BaSrAg4Al2 [Amm2], 1 + 1 superlattice
functional: r²SCAN
mean interatomic distance between strontium and its 19 nearest neighbouring atoms: 3.800 Å